First-principles data

We ran MACE-MPA-0 (machine-learned potential) on SnMnCrO6 (P312) and found that its lowest optical phonon frequency at Γ (imaginary shown as negative) is 154.1 cm-1.
We ran PET-OMat-S (machine-learned potential) on Mo8V3Ti (P-4m2) and found that its lowest optical phonon frequency at Γ (imaginary shown as negative) is 110.4 cm-1.
We ran PBEsol on Zn3Pd2Y (P6/mmm) and found that its lowest optical phonon frequency at Γ (imaginary shown as negative) is 72.09 cm-1.
When ZnNi3Sr2Ge4 (P-4m2) is calculated with SevenNet-l3i5 (machine-learned potential), the lowest optical phonon frequency at Γ (imaginary shown as negative) is 43.09 cm-1.
When Co3Ti5 (P4/mmm) is calculated with PET-OMat-S (machine-learned potential), the lowest optical phonon frequency at Γ (imaginary shown as negative) is 79.94 cm-1.
We ran MACE-MPA-0+D3(BJ) (machine-learned potential) on orthorhombic SiSe2 (Ibam) (-3% isotropic strain within the (001) plane) and found that its lowest optical phonon frequency at Γ (imaginary shown as negative) is 51.69 cm-1.
We ran SevenNet-l3i5 (machine-learned potential) on HfTa3O8 (I4/mmm) and found that its lowest optical phonon frequency at Γ (imaginary shown as negative) is -196.2 cm-1.
When Mn2Sc (Fd-3m) is calculated with HSE06 (remark: doubtful: the cell isn't fully relaxed), the lowest optical phonon frequency at Γ (imaginary shown as negative) is -435.4 cm-1.
We ran MACE-MPA-0 (machine-learned potential) on In3PSb2 (P4/mmm) and found that its lowest optical phonon frequency at Γ (imaginary shown as negative) is -38.56 cm-1.
When ReFe3Gd4Si4 (I-42m) is calculated with PET-OMat-S (machine-learned potential), the lowest optical phonon frequency at Γ (imaginary shown as negative) is 75.44 cm-1.
We ran PET-OMAD-S (machine-learned potential) on InAl2P2As (Imm2) and found that its lowest optical phonon frequency at Γ (imaginary shown as negative) is 65.99 cm-1.
When RuCo5MoTa (P4/mmm) is calculated with PBEsol, the lowest optical phonon frequency at Γ (imaginary shown as negative) is 128.1 cm-1.
We ran rVV10 on C16H22Br6F2Sb2Sn (P-1) and found that its lowest optical phonon frequency at Γ (imaginary shown as negative) is 27.88 cm-1.
When CrScC2 (P4/nmm) is calculated with PET-OMat-S (machine-learned potential), the lowest optical phonon frequency at Γ (imaginary shown as negative) is 108.4 cm-1.
When W8Ta2Nb (C2/m) is calculated with PBEsol, the lowest optical phonon frequency at Γ (imaginary shown as negative) is 108.3 cm-1.
When SrSnHf2O6 (R3) is calculated with PBEsol, the lowest optical phonon frequency at Γ (imaginary shown as negative) is 101.8 cm-1, the one-third of the trace of the high-frequency dielectric tensor is 4.626, the long-wavelength index of refraction (isotropic average) is 2.151 and the ne − no is -0.102.
We ran rVV10 on Hf4Se2TeS5 (Cm) and found that its lowest optical phonon frequency at Γ (imaginary shown as negative) is 50.78 cm-1.
When Sr4Sb2O (I4mm) is calculated with PBEsol, the lowest optical phonon frequency at Γ (imaginary shown as negative) is 65.84 cm-1.
We ran SevenNet-0 (machine-learned potential) on AuMgBa (P-62m) (remark: doubtful: it relaxed to a cell whose proportions differ from the given one's by over 8%) and found that its lowest optical phonon frequency at Γ (imaginary shown as negative) is 29.75 cm-1.
We ran PBEsol on ZnAl2HfN4 (I-42m) and found that its lowest optical phonon frequency at Γ (imaginary shown as negative) is 167.2 cm-1, its one-third of the trace of the high-frequency dielectric tensor is 5.857, its long-wavelength index of refraction (isotropic average) is 2.420 and its ne − no is 0.038.
When Ag6InSb (I4/mmm) is calculated with PBEsol, the lowest optical phonon frequency at Γ (imaginary shown as negative) is 14.32 cm-1.
We ran PBEsol on dhcp Al (+2.25% (0001) biaxial strain, out-of-plane dimension fixed) and found that its lowest optical phonon frequency at Γ (imaginary shown as negative) is 79.89 cm-1.
When Sc4Pd3In (R-3m) is calculated with PBEsol, the lowest optical phonon frequency at Γ (imaginary shown as negative) is 14.24 cm-1.
We ran PET-OMat-S (machine-learned potential) on Mn6ZnSn (P-6m2) (remark: not the ground state) and found that its lowest optical phonon frequency at Γ (imaginary shown as negative) is 94.46 cm-1.